When AlB2-type MgB2 [P6/mmm] is calculated with r2SCAN, the magnetic moment is 0.00 μB/atom.